Calculated properties

When PoTeSe4 (space group P2/m, monoclinic) is calculated with vdW-DF2, the formation energy from the elements is -0.01 eV atom⁻¹.
We ran DFT-LDA on Ga2Sb4N3As3 (space group Pmm2) and found that its formation energy from the elements is 0.32 eV atom⁻¹.
We ran DFT-LDA on Cu3AuInSn (space group P3m1) (remark: doubtful: it includes the strain energy of another functional's geometry) and found that its formation energy from the elements is 0.05 eV atom⁻¹.
When Sc3Cu2Zn3 (space group P-62m, hexagonal) is calculated with r²SCAN+SOC, the formation energy from the elements is -0.30 eV atom⁻¹.